Simulation summary

When the hafnium tin zirconium sulfide HfSn3Zr4S16 [#12] is calculated with PBE+D3(BJ), the mixing enthalpy with respect to P2/m HfZrS4 and P2/m SnZrS4 is 7.078 meV/atom.